Calculated properties

Task: estimate the r2SCAN+SOC result for electron carriers in In2SiF6 in Fmmm.
Answer: Seebeck coefficient at 900 K (doping 1e+18 per cm³) -676 μV/K, Seebeck coefficient at 900 K (doping 1e+19 per cm³) -478 μV/K, Seebeck coefficient at 900 K (doping 1e+20 per cm³) -284 μV/K and Seebeck coefficient at 900 K (doping 1e+21 per cm³) -122 μV/K

Task: estimate the HSE06+SOC result for electrons in SrLu2O4 in Pnma.
Answer: Seebeck coefficient at 300 K (doping 1e+18 per cm³) -451 μV/K, Seebeck coefficient at 300 K (doping 1e+19 per cm³) -257 μV/K, Seebeck coefficient at 300 K (doping 1e+20 per cm³) -95 μV/K and Seebeck coefficient at 300 K (doping 1e+21 per cm³) -23 μV/K